Task: estimate the r2SCAN+rVV10 result for the reaction La-O + H2 → La-H + H-O of one molecule with one La-O bond in amorphous La2O3 (at one 2.41 Å bond picked as typical, with the attacked La bonded to 7 O, and the leaving O to 3 La at angles of 104° and 122° to the bond) (remark: this method missed its lab check on reaction energies; a learned potential made the glass; other bonds change too; the search is unsure in glasses with a metal; the attacked bond doesn't fully break; includes a lasting rearrangement of the glass; the product is barely a minimum).
Answer: ΔG of reaction at 25 °C, 1 bar per gas 1.39 eV, ΔG of reaction at 400 °C, 1 bar per gas 1.88 eV and ΔG of reaction at 900 °C, 1 bar per gas 2.54 eV

Q: What does DFT-r2SCAN give for a Zn atom (bonded to 5 O; to 4 O without the defect; 3.47 Å from the defect) at an O vacancy holding one H (charge +1; as H on metal; the missing O was bonded to 2 Ga and 1 Zn; nearest metals Ga at 1.6 Å, Zn at 2.6 Å, Ga at 2.7 Å, Ga at 2.9 Å and Ga at 3.1 Å) in amorphous oxide with a metal composition of In:Ga:Zn = 1:2:1 (remark: not checked against measurements; a learned potential made the glass; without the cell's charged background, about 0.2 eV higher per unit of positive charge; with the core hole its sign may differ)?
A: The Zn 1s XPS binding energy shift (initial-state approximation) referenced to the mean of all Zn sites in the defect-free film is 0.04 eV and the ΔEB(Zn 1s, initial state) with respect to the same site in the defect-free cell is 0.08 eV.

Task: estimate the rev-vdW-DF2 result for the reaction Si3H8* → SiH3SiH2* + SiH3* on Si-terminated CoSi2(111) precovered with 2.7 Me-amd per nm² (1.49 nm² cell, Me-amd: N,N'-dimethylacetamidinate) (remark: not checked against measurements; the layer rearranges into a higher form than its reference, and a lower one may exist; the layer has a lower arrangement that the search missed).
Answer: reaction energy with each species adsorbed separately -1.35 eV

Task: estimate the ωB97M-V/SMD//B3LYP-D4 result for the aqueous oxidation of the Si-Si bond of Si(OH)3-Si(SiH3)2GeH3 (a cluster model of SiGe) by H2O2 (3 further explicit waters, etchant at 1 mol/L, multistep oxidation) (remark: this method missed its lab check).
Answer: reactant-complex free energy at 25 °C, referenced to the free reactants 15.0 kJ/mol, G_rel of the intermediate (adduct, 25 °C, separated reactants as reference) 69.7 kJ/mol, G_rel of TS2 (Si–O formation + Si–Si scission + O–O scission + H transfer, 25 °C, zero at isolated reactants) 104.9 kJ/mol and relative Gibbs energy of the post-reaction complex (25 °C, separated reactants as zero) -500.1 kJ/mol

Task: estimate the DFT-r2SCAN result for F on O's site next to Ti on Hf's site in HfSiO4 [I41/amd] (charge 0, Cs symmetry, atom: the defect's F, with 1 Si and 1 Hf as neighbours).
Answer: ∠Si–F–Hf 167 °

Task: estimate the ωB97M-V/SMD//B3LYP-D4 result for the third saddle point along the aqueous-phase hydrolysis of the Si-N bond of the Si(NHSiH3)(NH2)2-NHSiH3 cluster (silicon nitride model) (3 further explicit waters, in pure water, associative path; at this point: H transfer).
Answer: Wiberg bond order between the central Si and the leaving N 0.70 and leaving N atom charge (IAO) -1.19 e

Q: What does LC-ωPBE-D3(BJ)/SMD//B3LYP-D4 give for the aqueous oxidation of the Si-P bond of SiH2(OH)-PH2 (a cluster model of phosphorus-doped silicon) by peracetic acid with HF (explicit solvation +3 H2O, 1 M etchant, components pre-bound, alternative to the lowest path located, stepwise oxidation) (remark: this method missed its lab check; the vibrations don't confirm a saddle)?
A: The Gibbs energy of activation at 25 °C taken as the largest increase from the reactants or any preceding minimum is 105.5 kJ/mol.

Q: What does r2SCAN+rVV10 give for layered hexagonal (held flat) Al0.67Sc0.33N with As on 2.08% of the anion sites (fully relaxed, single Al32Sc16N47As SQS) (remark: not checked against measurements)?
A: The E − Ewz is 126.6 meV per formula unit.

Q: What does PBEsol on rescaled r2SCAN geometries give for a freestanding 1.43 nm (110) film of cubic ScAl [Pm-3m] (6-layer slab)?
A: The N(EF) is 0.432 states/(eV atom).

Q: What does r2SCAN on HSE06 geometries give for a carbon dopant on an oxygen site complexed with a carbon dopant on an oxygen site in polar orthorhombic hafnium dioxide [Pca21] (charge -1, spin 1/2, on the O site with 4 Hf at a mean 2.18 Å and the O site with 4 Hf at a mean 2.18 Å, about C1 symmetry, nucleus: O with 4 Hf at 2.12 to 2.22 Å, 2.83 Å from the atom with the most spin) (remark: the electron may be partly the host's own; in a test radical the isotropic part was over 25% off the all-electron value)?
A: The ¹⁷O isotropic hyperfine coupling constant is -7.05 MHz and the ¹⁷O dipolar hyperfine coupling T (A∥ = a_iso + 2T) is -1.74 MHz.

Task: estimate the RPBE result for a threefold-coordinated Ge with two Si and one Ge neighbours and an unpaired dangling bond, near SiO2 on relaxed Si0.5Ge0.5(001) (0.5 Å into the Si0.5Ge0.5 from interface 2, total charge 0, reaction: Ge-H + H2O → Ge-OH + H2) (remark: one path at one site in one model; not checked against measurements).
Answer: Ea,fwd 2.09 eV

Task: estimate the DFT-r2SCAN result for a Ga atom (neighbours O at 1.84, 1.91, 1.91, 1.96 and 2.06 Å; nearest metal Zn at 2.82 Å; 4.31 Å from the defect) at an O vacancy holding one H (charge 0; as H on metal; the missing O was bonded to 2 Ga and 1 Zn; nearest metals Ga at 1.7 Å, Ga at 1.9 Å, Zn at 2.0 Å, Zn at 3.1 Å and Ga at 3.3 Å) in a-Ga-Zn-O (cation ratio Ga:Zn = 2:1) (remark: not checked against measurements; a learned potential made the glass; it may ionize in a larger cell; this method's Ga and In couplings were 30 to 70% too small in two measured radicals; the isotropic part lacks core polarization; this form is never the stable one in HSE06).
Answer: Ga-69 isotropic HFCC 108 MHz, principal ⁶⁹Ga hyperfine coupling constant of smallest magnitude 105 MHz, principal ⁶⁹Ga hyperfine coupling constant of intermediate magnitude 105 MHz and ⁶⁹Ga hyperfine principal value (largest in magnitude) 113 MHz